First-principles data

compound	symmetry	case	functional	result	experimental value
Pt₂Pd₄In	C2/m	-	HSE06	density of states within about 0.2 eV of the Fermi level 0.519 states/eV per atom	-
(110)-oriented TiV₂Mo surface	Fm3̄m	t_film = 6.5 Å	r2SCAN+SOC	density of states within about 0.2 eV of the Fermi level 1.490 states/eV per atom	-
HfZr3Sb2P2	P3m1	Br substituting for P (next to 3 Hf and 3 Zr), 1 in 8	HSE06	density of states within about 0.4 eV of the Fermi level 0.238 states/eV per atom	-
SnGeHf₂Br₁₂	C2/m	-	r2SCAN+rVV10	volume 31.5 Å³/atom	-
(112̄0)-oriented LiBeAs surface	P6₃mc	t_film = 9.6 Å	r2SCAN+D4	electron affinity 3.13 eV	-
CaIn₂O₄	Cmcm	neutral V_O defect (next to 2 Ca and 3 In), 28-atom cell, chemical potentials of the pure elements	MACE-MPA-0 (machine-learned potential)	formation energy 4.82 eV	-
IrNi₃Si₄	R3	-	AM05	density of states within about 0.4 eV of the Fermi level 0.296 states/eV per atom	-
Sn₃Si₃N₈	Cc	-	MACE-MPA-0 (machine-learned potential)	bulk modulus 139 GPa	-
Cu₂Sb₂O₂SSe	P4mm	-	B3PW91	calculated band gap 1.24 eV	-
(010)-oriented HfIrAl₂ surface	Cmcm	t_film = 9.6 Å	HSE06	work function 3.47 eV	-
rock-salt SnTe	Fm-3m	(11-20) surface, 13.3 Å film	vdW-DF2	ionization potential 4.75 eV	-
SrTiO₃	P2₁/m	-	HSE06	calculated smallest direct gap 6.008 eV	SrTiO3 (cubic perovskite): smallest direct gap 3.75 eV (Γ-Γ)